Calculated properties

1. YBi$_2$O$_4$I (space group #123): DFT-r2SCAN mean phonon frequency (Y) 171 cm-1, mean phonon frequency (Bi) 111 cm-1, mean phonon frequency (O) 380 cm-1, mean phonon frequency (I) 73 cm-1
2. SrMgGe (space group Pnma): r2SCAN+SOC (remark: The undoped crystal's own electrons and holes change the coefficient by 10 μV/K or more up to 10¹⁹ per cm³ at 600 K and up to 10²⁰ at 900 K, and the second set's often at heavier doping and lower temperature too. Those values, of which some even have their sign reversed, hang on the gap, and on giving electrons and holes the same relaxation time. r2SCAN usually makes a gap too narrow. HSE06 gives these bands a gap of 0.35 eV) undoped carriers of each sign (300 K) 5.3e+16 per cm³, undoped carriers of each sign (600 K) 3e+18 per cm³, undoped carriers of each sign (900 K) 1.9e+19 per cm³
3. Sr3Ge2B6O16 (space group P-1), at 600 K: DFT-r2SCAN cubic forces at classical thermal displacements percent of harmonic 18, four phonon percent of heat carrying phonons scattering 17, tunnelling percent of conductivity 31
4. CaCrF6 (space group R-3): PBEsol+U strongest infrared line 569 cm-1, strongest infrared line's intensity 1570 km/mol, total infrared intensity 3314 km/mol, highest polar longitudinal frequency 693 cm-1
5. SrAt2 (space group P-3m1): r2SCAN+rVV10 highest phonon frequency 145 cm-1, highest longitudinal phonon frequency at gamma 145 cm-1, mean phonon frequency 68 cm-1, Debye temperature of the mean phonon frequency 131 K, widest phonon gap 35 cm-1, zero point energy 12.7 meV/atom
6. LiSrSb (space group #62): HSE06+SOC undoped Seebeck coefficient (600 K) 78 μV/K, undoped Seebeck coefficient (900 K) 28 μV/K
7. gamma-SrRh$_2$As$_2$: DFT-r2SCAN resistivity rise at 300 K 0.35 % per K, resistivity at 77 K 10 μΩ cm, resistivity of 8nm wire along best of three axes at 300 K 64 μΩ cm, current weighted mean free path at 300 K 3.2 nm, Drude lifetime at 300 K 5.6 fs, electronic thermal conductivity by Wiedemann Franz at 300 K 14 W/(m K)
8. LBO (LiB3O5) (space group Pna21), electrons: r2SCAN+SOC Seebeck coefficient at 900 K (doping 1e+18 per cm³) -751 μV/K, Seebeck coefficient at 900 K (doping 1e+19 per cm³) -553 μV/K, Seebeck coefficient at 900 K (doping 1e+20 per cm³) -358 μV/K, Seebeck coefficient at 900 K (doping 1e+21 per cm³) -177 μV/K
9. fluorite-type NbH$_2$: DFT-r2SCAN formation energy -0.27 eV/atom
10. Sm$_4$O$_4$Se$_3$ (space group #38): DFT-r2SCAN mean on site force constant (Sm) 203 N/m, mean on site force constant (O) 166 N/m, mean on site force constant (Se) 91 N/m
11. ramsdellite-type TiO$_2$, calculated at 300 K: DFT-r2SCAN cubic forces at classical thermal displacements percent of harmonic 14, four phonon percent of heat carrying phonons scattering 11, tunnelling percent of conductivity 9
12. BaGe4O9 (space group P321), at 600 K: DFT-r2SCAN median speed (heat carriers along the worst direction) 1.8 km/s, median lifetime (heat carriers along the worst direction) 7.2 ps
13. BaZnIn2Sn (space group I4mm): DFT-r2SCAN phonon-limited resistivity at 300 K 32.0 μΩ cm
14. C$_4$H$_6$CuO$_5$ (space group #31): r2SCAN+rVV10 and HSE06 largest longitudinal e 0.24 C/m², largest longitudinal d 5.8 pC/N, largest shear d 10.1 pC/N, size of hydrostatic d 3.3 pC/N, largest longitudinal g 155 mV m/N, largest thickness coupling k2 2.8 %
15. Sn$_4$Se$_3$S (space group #6): r2SCAN+rVV10 and r2SCAN (remark: signs depend on the cell's orientation) piezoelectric stress coefficient (e11) -0.11 C/m², piezoelectric stress coefficient (e12) -0.05 C/m², piezoelectric stress coefficient (e13) 0.10 C/m², piezoelectric stress coefficient (e15) -0.02 C/m², piezoelectric stress coefficient (e24) 0.04 C/m², piezoelectric stress coefficient (e26) -0.14 C/m²
16. GaO (space group #44), calculated at 300 K: DFT-r2SCAN lattice thermal conductivity within one 100 nm grain (a) 23 W/(m K), lattice thermal conductivity within one 100 nm grain (b) 12 W/(m K), lattice thermal conductivity within one 100 nm grain (c) 17 W/(m K)